DFT results

With r²SCAN+rVV10, we obtain for S/Ag(111) with 10.4 S atoms nm⁻² adsorbed on the originally clean surface (cell area 0.86 nm²) (remark: a rebuilt layer, which a real surface needn't reach; from a provisional projection) a mean ICOHP of the intact back bonds to Ag before the modification (surface Ag bonded to 1 S of the added atoms) of -0.60 eV and a mean ICOHP of the intact back bonds to Ag after the modification (surface Ag bonded to 1 S of the added atoms) of -0.59 eV.